{"formula": "α-cristobalite SiO₂(101) slab bearing 4.9 single silanols (≡Si-OH) per square nanometer of surface", "case": "band of the torsion of OH bonded to Si (mixed with the bend of OH bonded to Ru; the higher in wavenumber of 2 such; one mode per cell) at the reacting site after the step O-Ru(C5H5)(CO)2* + H2O → O-Ru(OH)(CO)2* + CpH (earlier: RuCpEt(CO)2 binds at O-H and loses Et as C2H6), 1.6 nm² cell", "xc": "r2SCAN+rVV10", "remark": "such values missed their lab check in r2SCAN+rVV10; the product may have lower forms", "harmonic wavenumber [cm-1]": 1033, "harmonic wavenumber with D in place of H [cm-1]": 745}